Q: What does DFT (r2SCAN) give for InP:Y (F-43m, N_Y = 3.1×10²⁰ cm⁻³, 1.56% of In sites) (periodic supercell, dopant charge state q = 0, undoped r2SCAN+rVV10 cell parameters, site point group -43m) (remark: not checked against measurements)?
A: The mean NN distance dNN of Y is 2.673 angstrom, the displacement Δr of Y relative to the host lattice site is 0.00 angstrom and the average nearest-neighbor distance of the replaced atom in the undoped crystal is 2.549 angstrom.

Q: What does DFT (r2SCAN) give for InAs:Y (F-43m, N_Y = 5.6×10²⁰ cm⁻³, 3.12% of In sites) (periodic supercell, dopant charge state q = 0, undoped r2SCAN+rVV10 cell parameters, site point group -43m) (remark: not checked against measurements)?
A: The mean NN distance dNN of Y is 2.747 angstrom, the displacement Δr of Y relative to the host lattice site is 0.00 angstrom and the average nearest-neighbor distance of the replaced atom in the undoped crystal is 2.634 angstrom.